First-principles data

Task: estimate the r2SCAN with HSE06 band edges result for Si replacing Ga (SiGa) in BiGaIr2S6 (P21/m, #11) (in the growth that favours it most).
Answer: formation energy with the Fermi level at midgap 0.64 eV

Q: What does HSE06 hybrid DFT give for S on O's site next to Si on Hf's site in monoclinic HfO2 (P21/c) (remark: a level of S_O–Si_Hf may be missing)?
A: The spin magnetic moment in the 0 charge state is 0 μ_B.